Within r²SCAN, a periodically ordered alloy containing 1 As_Mo per 16 Mo lattice sites in Mo in Im-3m (charge-neutral Mo15As cell with Pm-3m symmetry, uniaxial tensile loading along [100], all other stress components relaxed to zero) is found to have a strain energy (at 13.4% tensile strain) of 196.2 meV/atom, a strain energy (at 15% tensile strain) of 231.3 meV/atom and a strain energy (at 17.5% tensile strain) of 281.0 meV/atom.

TiSi2 in P6222 (C40 phase, under uniaxial tensile stress along [0001]) was studied in r²SCAN, where its strain energy (at 1% tensile strain) equals 1.7 meV/atom, its strain energy (at 2.5% tensile strain) equals 10.5 meV/atom, its strain energy (at 5% tensile strain) equals 39.7 meV/atom, its strain energy (at 7.5% tensile strain) equals 84.0 meV/atom and its strain energy (at 10% tensile strain) equals 140.1 meV/atom.

ZrN in Fm-3m (biaxial tension, εxx = εyy, σzz = 0, z ⊥ (111)) was studied in r²SCAN (remark: past the first instability in r2SCAN), where its strain energy (at 20% biaxial strain) equals 931.7 meV/atom.

Within r²SCAN, SiC in P63mc (B4 structure, tensile axis ∥ [2-1-10], uniaxial stress state) is found to have a strain energy (at 30% tensile strain) of 812.7 meV/atom, a strain energy (at 32.5% tensile strain) of 902.5 meV/atom and a strain energy (at 35% tensile strain) of 989.9 meV/atom.